Q: What does DFT-r2SCAN give for ZnO (P63mc) with P on 2.78% of the Zn sites (1.2×10²¹ cm⁻³) (periodic array of neutral dopants, at the undoped r2SCAN lattice, site symmetry m) (remark: not checked against measurements; another form is close in energy, and other methods may prefer it)?
A: The relative c-axis expansion expected on cell optimization is 0.069 %, the strain ⊥ c expected on cell optimisation is 0.256 %, the fractional lattice constant change divided by dopant number density is 1.65 Å^3 and the calculated ΔE_g from dopant-induced strain only is -0.006 eV.

Q: What does DFT-r2SCAN give for hexagonal SiC (4H, P6₃mc) containing 7.6×10²⁰ Bi atoms/cm³ in place of 1.56% of the C atoms (periodic array of neutral dopants, site beside 4 Si (hexagonal), at the undoped r2SCAN lattice, site symmetry 3m) (remark: not checked against measurements; another form is close in energy, and other methods may prefer it)?
A: The relative c-axis expansion expected on cell optimization is 0.642 %, the strain ⊥ c expected on cell optimisation is 0.629 %, the fractional lattice constant change divided by dopant number density is 8.38 Å^3 and the calculated ΔE_g from dopant-induced strain only is 0.001 eV.

Q: What does DFT-r2SCAN give for ZnO (P63mc) with Ge on 6.25% of the Zn sites (2.6×10²¹ cm⁻³) (periodic array of neutral dopants, at the undoped r2SCAN lattice, site symmetry m) (remark: not checked against measurements)?
A: The relative c-axis expansion expected on cell optimization is -0.292 %, the strain ⊥ c expected on cell optimisation is 0.114 %, the fractional lattice constant change divided by dopant number density is -0.08 Å^3 and the calculated ΔE_g from dopant-induced strain only is 0.006 eV.

Q: What does DFT-r2SCAN give for 4H-SiC (P63mc) with Cd on 2.78% of the C sites (1.3×10²¹ cm⁻³) (periodic array of neutral dopants, site beside 4 Si (hexagonal), at the undoped r2SCAN lattice, site symmetry 3m) (remark: not checked against measurements; another form is close in energy, and other methods may prefer it)?
A: The relative c-axis expansion expected on cell optimization is 1.316 %, the strain ⊥ c expected on cell optimisation is 0.701 %, the fractional lattice constant change divided by dopant number density is 6.74 Å^3 and the calculated ΔE_g from dopant-induced strain only is -0.030 eV.